Simulation summary

FeWO3F2 (Cmcm, orthorhombic) by r²SCAN+U → B/G 2.12, longitudinal sound velocity 5.28 km s⁻¹, transverse sound velocity 2.84 km s⁻¹, mean sound velocity v_m 3.17 km s⁻¹, θ_Debye 402 K, minimal lattice thermal conductivity (k_min) 1.1 W/mK
ScZrSe2 (Imm2, orthorhombic) by DFT-r2SCAN (remark: metallic, and in good metals electrons carry most of the heat) → B/G 1.53, longitudinal sound velocity 5.70 km s⁻¹, transverse sound velocity 3.37 km s⁻¹, mean sound velocity v_m 3.73 km s⁻¹, θ_Debye 407 K, minimal lattice thermal conductivity (k_min) 0.93 W/mK
Pt2SnBi (Pmmn) by DFT-r2SCAN (remark: metallic, and in good metals electrons carry most of the heat) → B/G 3.48, longitudinal sound velocity 3.57 km s⁻¹, transverse sound velocity 1.63 km s⁻¹, mean sound velocity v_m 1.83 km s⁻¹, θ_Debye 196 K, minimal lattice thermal conductivity (k_min) 0.49 W/mK
MnRhTiSe4 (Cm, monoclinic) by DFT-r2SCAN (remark: metallic, and in good metals electrons carry most of the heat) → B/G 2.09, longitudinal sound velocity 4.22 km s⁻¹, transverse sound velocity 2.28 km s⁻¹, mean sound velocity v_m 2.54 km s⁻¹, θ_Debye 280 K, minimal lattice thermal conductivity (k_min) 0.67 W/mK
C2H3AgN4 (C2/c, monoclinic) by r²SCAN+rVV10 → B/G 3.66, longitudinal sound velocity 3.96 km s⁻¹, transverse sound velocity 1.77 km s⁻¹, mean sound velocity v_m 2.00 km s⁻¹, θ_Debye 276 K, minimal lattice thermal conductivity (k_min) 0.90 W/mK
Mg8AgIn2 (P4/mmm, tetragonal) by DFT-r2SCAN (remark: metallic, and in good metals electrons carry most of the heat) → B/G 1.95, longitudinal sound velocity 4.60 km s⁻¹, transverse sound velocity 2.54 km s⁻¹, mean sound velocity v_m 2.83 km s⁻¹, θ_Debye 299 K, minimal lattice thermal conductivity (k_min) 0.68 W/mK
C16H18Cs2N4O12V2 (P-1) by r²SCAN+rVV10 → B/G 2.30, longitudinal sound velocity 3.57 km s⁻¹, transverse sound velocity 1.87 km s⁻¹, mean sound velocity v_m 2.10 km s⁻¹, θ_Debye 282 K, minimal lattice thermal conductivity (k_min) 0.83 W/mK
V5Mn4Rh (P4/mmm, tetragonal) by DFT-r2SCAN (remark: metallic, and in good metals electrons carry most of the heat) → B/G 1.35, longitudinal sound velocity 5.50 km s⁻¹, transverse sound velocity 3.35 km s⁻¹, mean sound velocity v_m 3.70 km s⁻¹, θ_Debye 464 K, minimal lattice thermal conductivity (k_min) 1.2 W/mK
CrNi5P (P4/mmm) by DFT-r2SCAN (remark: metallic, and in good metals electrons carry most of the heat) → B/G 2.41, longitudinal sound velocity 6.27 km s⁻¹, transverse sound velocity 3.24 km s⁻¹, mean sound velocity v_m 3.63 km s⁻¹, θ_Debye 481 K, minimal lattice thermal conductivity (k_min) 1.4 W/mK
ZrIrSi (P-62m, hexagonal) by DFT-r2SCAN (remark: metallic, and in good metals electrons carry most of the heat) → B/G 1.88, longitudinal sound velocity 5.92 km s⁻¹, transverse sound velocity 3.30 km s⁻¹, mean sound velocity v_m 3.68 km s⁻¹, θ_Debye 435 K, minimal lattice thermal conductivity (k_min) 1.1 W/mK
BaPtGe2 (Cmcm, orthorhombic) by DFT-r2SCAN (remark: metallic, and in good metals electrons carry most of the heat) → B/G 2.18, longitudinal sound velocity 3.80 km s⁻¹, transverse sound velocity 2.03 km s⁻¹, mean sound velocity v_m 2.27 km s⁻¹, θ_Debye 236 K, minimal lattice thermal conductivity (k_min) 0.54 W/mK
Ca2AgAuP2 (P-6m2) by DFT-r2SCAN (remark: metallic, and in good metals electrons carry most of the heat) → B/G 1.89, longitudinal sound velocity 4.57 km s⁻¹, transverse sound velocity 2.55 km s⁻¹, mean sound velocity v_m 2.83 km s⁻¹, θ_Debye 307 K, minimal lattice thermal conductivity (k_min) 0.71 W/mK
NbCuGa2 (P4/mmm, tetragonal) by DFT-r2SCAN (remark: metallic, and in good metals electrons carry most of the heat) → B/G 1.78, longitudinal sound velocity 5.63 km s⁻¹, transverse sound velocity 3.19 km s⁻¹, mean sound velocity v_m 3.55 km s⁻¹, θ_Debye 431 K, minimal lattice thermal conductivity (k_min) 1.1 W/mK
Sc3PSe2 (Immm) by DFT-r2SCAN (remark: metallic, and in good metals electrons carry most of the heat) → B/G 1.55, longitudinal sound velocity 6.07 km s⁻¹, transverse sound velocity 3.57 km s⁻¹, mean sound velocity v_m 3.96 km s⁻¹, θ_Debye 435 K, minimal lattice thermal conductivity (k_min) 1.0 W/mK
Mg2CoSn2 (P21/m, monoclinic) by DFT-r2SCAN (remark: metallic, and in good metals electrons carry most of the heat) → B/G 2.01, longitudinal sound velocity 4.19 km s⁻¹, transverse sound velocity 2.29 km s⁻¹, mean sound velocity v_m 2.56 km s⁻¹, θ_Debye 276 K, minimal lattice thermal conductivity (k_min) 0.64 W/mK
CaLaGaO4 (Pnma, orthorhombic) by DFT-r2SCAN → B/G 2.55, longitudinal sound velocity 6.04 km s⁻¹, transverse sound velocity 3.06 km s⁻¹, mean sound velocity v_m 3.43 km s⁻¹, θ_Debye 410 K, minimal lattice thermal conductivity (k_min) 1.1 W/mK
LaAuZn (Pnma, orthorhombic) by DFT-r2SCAN (remark: metallic, and in good metals electrons carry most of the heat) → B/G 3.16, longitudinal sound velocity 3.11 km s⁻¹, transverse sound velocity 1.47 km s⁻¹, mean sound velocity v_m 1.65 km s⁻¹, θ_Debye 173 K, minimal lattice thermal conductivity (k_min) 0.42 W/mK
Sc8CoAu2 (C2/m, monoclinic) by DFT-r2SCAN (remark: metallic, and in good metals electrons carry most of the heat) → B/G 1.89, longitudinal sound velocity 4.71 km s⁻¹, transverse sound velocity 2.62 km s⁻¹, mean sound velocity v_m 2.92 km s⁻¹, θ_Debye 316 K, minimal lattice thermal conductivity (k_min) 0.73 W/mK
MoFe2GaN (P4/mmm, tetragonal) by DFT-r2SCAN (remark: metallic, and in good metals electrons carry most of the heat) → B/G 1.93, longitudinal sound velocity 6.64 km s⁻¹, transverse sound velocity 3.67 km s⁻¹, mean sound velocity v_m 4.09 km s⁻¹, θ_Debye 534 K, minimal lattice thermal conductivity (k_min) 1.5 W/mK
potassium copper phosphate (Cmce, orthorhombic) by DFT-r2SCAN → B/G 2.12, longitudinal sound velocity 4.81 km s⁻¹, transverse sound velocity 2.59 km s⁻¹, mean sound velocity v_m 2.89 km s⁻¹, θ_Debye 352 K, minimal lattice thermal conductivity (k_min) 0.93 W/mK
Ca5Rh2Sn (I4/mcm, tetragonal) by DFT-r2SCAN (remark: metallic, and in good metals electrons carry most of the heat) → B/G 1.91, longitudinal sound velocity 4.16 km s⁻¹, transverse sound velocity 2.31 km s⁻¹, mean sound velocity v_m 2.57 km s⁻¹, θ_Debye 255 K, minimal lattice thermal conductivity (k_min) 0.54 W/mK
CdIn2GeN4 (I-42m, tetragonal) by DFT-r2SCAN → B/G 2.37, longitudinal sound velocity 5.86 km s⁻¹, transverse sound velocity 3.04 km s⁻¹, mean sound velocity v_m 3.41 km s⁻¹, θ_Debye 418 K, minimal lattice thermal conductivity (k_min) 1.1 W/mK
AgPd4Se8 (F-43m, cubic) by DFT-r2SCAN (remark: metallic, and in good metals electrons carry most of the heat) → B/G 3.64, longitudinal sound velocity 3.44 km s⁻¹, transverse sound velocity 1.54 km s⁻¹, mean sound velocity v_m 1.74 km s⁻¹, θ_Debye 182 K, minimal lattice thermal conductivity (k_min) 0.45 W/mK
calcium carbonate-IIIb (P-1, triclinic) by DFT-r2SCAN → B/G 1.98, longitudinal sound velocity 6.34 km s⁻¹, transverse sound velocity 3.48 km s⁻¹, mean sound velocity v_m 3.88 km s⁻¹, θ_Debye 509 K, minimal lattice thermal conductivity (k_min) 1.4 W/mK; vs experimental value: CaCO3 (calcite, R-3c): longitudinal speed of sound 6.64 km/s (isotropic average), transverse speed of sound 3.45 km/s (298 K, Hill average from measured single-crystal stiffnesses, ultrasonic pulse), Debye temperature 498.6 K (single crystal, 298 K, from elastic constants, Hill average from single-crystal elastic constants, ultrasonic pulse)